Calculated properties

formula, space group, theory, result
Zn3Al2Te6, R3, r²SCAN+rVV10 shifted to the HSE06 gap, refractive index for 589 nm light polarised normal to the c axis 2.96; real part of the refractive index for E ∥ c at 589 nm 3.01
Cl2PdS4Se2, "P-1, triclinic", r²SCAN+rVV10 shifted to the HSE06 gap, refractive index at 589 nm in a direction 9° from the a axis 2.32; n(589 nm) at 34° from c 2.69; 589 nm refractive index along an indicatrix axis inclined at 56° to b 3.07
bismuth iron tin oxide BiFe2SnO6, "P1, triclinic", r²SCAN+U shifted to the HSE06 gap, refractive index at 589 nm approximately along c* 2.36; refractive index at 589 nm in a direction 37° from the a axis 2.42; 589 nm refractive index along an indicatrix axis inclined at 8° to b 2.43
Br8ORu2, "C2/m, monoclinic", r²SCAN+rVV10 shifted to the HSE06 gap, refractive index at 589 nm nearly normal to the bc plane 1.34; refractive index along the b axis at 589 nm 2.85; n(589 nm) at 3° from c 2.98
cobalt thorium protactinium oxide Co2ThPaO8, "I-4m2, tetragonal", r²SCAN+U shifted to the HSE06 gap, refractive index for 589 nm light polarised normal to the c axis 2.47; real part of the refractive index for E ∥ c at 589 nm 2.76
radium bismuth platinum oxide RaBiPtO6, "P312, trigonal", r²SCAN shifted to the HSE06 gap, refractive index for 589 nm light polarised normal to the c axis 1.58; real part of the refractive index for E ∥ c at 589 nm 2.16
gadolinium yttrium vanadium oxide Gd3YV4O16, "C222, orthorhombic", r²SCAN shifted to the HSE06 gap, "n (E ∥ a, λ = 589 nm) 2.21; refractive index along the b axis at 589 nm 2.03; real part of the refractive index for E ∥ c at 589 nm 2.03"
Au2S3Si, "Cmc21, orthorhombic", r²SCAN+rVV10 shifted to the HSE06 gap, "n (E ∥ a, λ = 589 nm) 2.66; refractive index along the b axis at 589 nm 2.81; real part of the refractive index for E ∥ c at 589 nm 2.93"
C4H12Cu2F4N2O4, "C2/c, monoclinic", r²SCAN+rVV10 shifted to the HSE06 gap, n(589 nm) at 33° from c 1.55; refractive index at 589 nm in a direction 38° from the a axis 1.58; refractive index along the b axis at 589 nm 1.59
lithium silver plutonium chloride Li2AgPuCl8, "P-1, triclinic", r²SCAN+rVV10 shifted to the HSE06 gap, n(589 nm) at 49° from c 1.95; 589 nm refractive index along an indicatrix axis inclined at 39° to b 2.22; n(589 nm) at 43° from c 2.41
K3Rb3S2Se4, "P-62m, hexagonal", r²SCAN+rVV10 shifted to the HSE06 gap, refractive index for 589 nm light polarised normal to the c axis 1.81; real part of the refractive index for E ∥ c at 589 nm 2.16
CCl2Hg2N2, "P21/c, monoclinic", r²SCAN shifted to the HSE06 gap, n(589 nm) at 7° from c 1.93; refractive index along the b axis at 589 nm 2.16; refractive index at 589 nm nearly normal to the bc plane 2.20
lead gallium neptunium oxide PbGaNpO5, "C2/c, monoclinic", r²SCAN shifted to the HSE06 gap, refractive index along the b axis at 589 nm 2.07; n(589 nm) at 9° from c 2.11; refractive index at 589 nm nearly normal to the bc plane 2.15
Na2YTiS4, P2/m, r²SCAN shifted to the HSE06 gap, n(589 nm) at 36° from c 2.24; refractive index at 589 nm in a direction 17° from the a axis 3.11; refractive index along the b axis at 589 nm 3.30
sodium lead indium chloride NaPb2InCl6, "R3, rhombohedral", r²SCAN+rVV10 shifted to the HSE06 gap, refractive index for 589 nm light polarised normal to the c axis 2.10; real part of the refractive index for E ∥ c at 589 nm 2.11
calcium chromium vanadium oxide Ca2CrVO6, "P21/c, monoclinic", r²SCAN+U shifted to the HSE06 gap, "n (E ∥ a, λ = 589 nm) 2.90; refractive index along the b axis at 589 nm 2.92; refractive index n for 589 nm light polarised normal to (001) 2.96"
Ba2O5Te, "C2/c, monoclinic", r²SCAN shifted to the HSE06 gap, refractive index at 589 nm nearly normal to the bc plane 1.93; n(589 nm) at 9° from c 1.95; refractive index along the b axis at 589 nm 1.95
zinc protactinium bromide Zn2PaBr8, "C2/m, monoclinic", r²SCAN+rVV10 shifted to the HSE06 gap, refractive index along the b axis at 589 nm 1.73; refractive index at 589 nm in a direction 28° from the a axis 1.77; n(589 nm) at 44° from c 1.80
rubidium silver cadmium chloride Rb2AgCdCl5, "Cmc21, orthorhombic", r²SCAN+rVV10 shifted to the HSE06 gap, "n (E ∥ a, λ = 589 nm) 1.77; refractive index along the b axis at 589 nm 1.77; real part of the refractive index for E ∥ c at 589 nm 1.76"
thallium aluminum oxide TlAlO2, "R32, rhombohedral", r²SCAN shifted to the HSE06 gap, refractive index for 589 nm light polarised normal to the c axis 2.34; real part of the refractive index for E ∥ c at 589 nm 2.24
potassium cobalt oxide K6Co2O7, "P21/c, monoclinic", r²SCAN+U shifted to the HSE06 gap, refractive index along the b axis at 589 nm 1.88; refractive index at 589 nm in a direction 18° from the a axis 1.89; n(589 nm) at 52° from c 1.91
Zn(NH3)2Se4, P21, r²SCAN+rVV10 shifted to the HSE06 gap, n(589 nm) at 26° from c 2.36; refractive index along the b axis at 589 nm 2.74; refractive index at 589 nm in a direction 49° from the a axis 3.01
Cs2LiSrBr5, Cmc21, r²SCAN+rVV10 shifted to the HSE06 gap, "n (E ∥ a, λ = 589 nm) 1.72; refractive index along the b axis at 589 nm 1.72; real part of the refractive index for E ∥ c at 589 nm 1.70"
C10H14CoN8O2, P-1, r²SCAN+rVV10 shifted to the HSE06 gap, n(589 nm) at 17° from c 1.55; refractive index at 589 nm in a direction 38° from the a axis 1.60; 589 nm refractive index along an indicatrix axis inclined at 10° to b 1.81